r²SCAN run on MgAl3SiO6(BO3) (space group Pnma) finished: minimum B–O interatomic distance = 1.34 Å, minimum Si–O interatomic distance = 1.62 Å, minimum Al–O interatomic distance = 1.80 Å, minimum Mg–O interatomic distance = 1.95 Å
r²SCAN run on WFe4Ge (space group Imma) finished: avg. Bader charge (W) = 0.22 e, avg. Bader charge (Fe) = 0.05 e, avg. Bader charge (Ge) = -0.42 e